Computed values

compound; symmetry; method; remark; net magnetic moment μ [μB per atom]
Zn2Si2SbAs3; C2; HSE06; -; 0.00
Nb4O5; P4_2/nmc; PBEsol; -; 0.00
KFe2S3; Cmcm; r2SCAN; -; 0.00
Sm2TlTe; Fm-3m; HSE06; 4f moments left out; 0.00